We ran r2SCAN+rVV10 on orthorhombic Ba2MgS3 (Pnma) and found that its CBM effective mass is 0.50 m0.